Calculated properties

We ran HSE06 at r2SCAN's lattice on a pair made of substitutional aluminum and substitutional oxygen in cubic diamond (C) (charge -1, Cs symmetry) and found that its mean O–C distance (defect O to 2 C neighbours) is 1.392 Å.